Computed values

formula & space group & system & functional & result \\
\hline
MgSe3SnZn & P3m1, trigonal & - & DFT (LDA) & electronic DOS in a window of about ±0.2 eV centered on the Fermi energy 0.060 states/eV per atom \\
AuNi6Rh & P4/mmm, tetragonal & - & DFT-PBEsol & electronic DOS in a window of about ±0.2 eV centered on the Fermi energy 1.480 states/eV per atom; near-EF spin polarization -57.34 %; largest atomic spin magnetic moment 0.795 Bohr magnetons \\
Br4Cl2RuTl2 & C2/m, monoclinic & ε_biax = -2.25% in the (010) plane & DFT-PBEsol & electronic DOS in a window of about ±0.2 eV centered on the Fermi energy 0.536 states/eV per atom; near-EF spin polarization -84.76 %; largest atomic spin magnetic moment 1.266 Bohr magnetons; strain energy 2.745 meV per atom; mean in-plane normal stress in the tension-positive convention -0.674 GPa \\
Ti5Ru3 & P4/mmm & +0.8% biaxial strain in the (100) plane & HSE12s & electronic DOS in a window of about ±0.2 eV centered on the Fermi energy 0.566 states/eV per atom \\
CuV5 & P4/mmm, tetragonal & - & r2SCAN+rVV10 & electronic DOS in a window of about ±0.2 eV centered on the Fermi energy 1.242 states/eV per atom \\
FeMo3 & Pm-3n, cubic & - & DFT-PBEsol & electronic DOS in a window of about ±0.2 eV centered on the Fermi energy 0.886 states/eV per atom; arithmetic mean of the Voigt and Reuss shear moduli 122.0 GPa; VRH Young's modulus 316.6 GPa; C11 506.8 GPa; C12 136.7 GPa; C44 91.78 GPa \\
OsPdSc2 & P4/mmm, tetragonal & keeping the Sc2OsNi lattice & OFR2 & electronic DOS in a window of about ±0.2 eV centered on the Fermi energy 0.279 states/eV per atom \\
SbB3N4 & Amm2 & - & MS2 & electronic DOS in a window of about ±0.2 eV centered on the Fermi energy 0.098 states/eV per atom \\